Computed values

At the r2SCAN molecular dynamics level, one impact of a neutral 25 eV Ne atom on reconstructed bare β-Si3N4(0001) (normal incidence, impact line 1.78 Å from a N atom 0.8 Å below the top and 0.46 Å from a Si atom 1.9 Å below the top, slab at 0 K) (remark: one trajectory, not a mean) shows a Ne projectile depth at deepest penetration (from the topmost host atom, positive downward) of 1.04 Å, a distance of closest approach between the projectile and any N atom of 1.70 Å, a distance of closest approach between the projectile and any Si atom of 1.23 Å, a highest single-atom silicon recoil energy in the target of 6.03 eV and a highest single-atom nitrogen recoil energy in the target of 3.78 eV.